{"formula": "wurtzite beryllium monoxide", "sg": "#186", "case": "substitutional gallium impurity at the beryllium site (GaBe), q = -1", "xc": "DFT (PBEsol)", "Ga self-force constant along the softest principal axis [eV/Å²]": 11.2, "intermediate principal on-site spring constant k_mid of gallium [eV/Å²]": 11.2, "on-site force constant of Ga along the stiffest direction [eV/Å²]": 13.5}